Calculated properties

formula & case & functional & remark & WF [eV] \\
\hline
NbMoS$_{4}$ & nanosheet & DFT-PBEsol & - & 6.06 \\
Re$_{2}$S$_{2}$SeTe & nanosheet & TASK & doubtful & 4.63 \\